Computed values

Within HSE, orthorhombic CuCdAlS3 (#20) is found to have a calculated energy band gap of 2.47 eV. Within r²SCAN, tetragonal Ho2MgGe2 (#127) (remark: 4f levels left out) is found to have a calculated energy band gap of 0.00 eV. Within r²SCAN, orthorhombic RbAgCO3 (#73) is found to have a calculated energy band gap of 2.74 eV. Y2MgTe4 (Imma) was studied in HSE, where its calculated energy band gap equals 1.17 eV. Bi7Ga16CrS32 (I4) was studied in r²SCAN, where its calculated energy band gap equals 1.51 eV. Within evGW0, orthorhombic TiSnS3 (#62) is found to have a calculated energy band gap of 1.11 eV. Within HSE, rhombohedral B6P (#166) is found to have a calculated energy band gap of 3.22 eV. In experiments on it, the band gap is 3.3 eV (300 K, indirect). Within HSE, orthorhombic CaLu2S4 (#62) is found to have a calculated energy band gap of 2.44 eV. cubic ordered Ga0.75Al0.25Sb (#215) was studied in HSE06+D3, where its calculated energy band gap equals 1.15 eV. Within HSE, Sr24V15O60(AsO4) (R3m) is found to have a calculated energy band gap of 5.28 eV. hexagonal Zn18W17MoN36 (#187) was studied in HSE, where its calculated energy band gap equals 0.96 eV. monoclinic EuGd2BeO5 (#14) was studied in HSE, where its calculated energy band gap equals 2.68 eV. monoclinic AgC6O2N2H5S (#14) was studied in DD-RSH-CAM with spin-orbit coupling, where its calculated energy band gap equals 5.04 eV. Within r²SCAN, tetragonal YCoBN (#129) is found to have a calculated energy band gap of 0.00 eV. Zn3BeS4 (I-42m) was studied in HSE, where its calculated energy band gap equals 3.99 eV. Within r2SCANh, Ag16CdZn7Si8Se32 (I-4) is found to have a calculated energy band gap of 1.98 eV.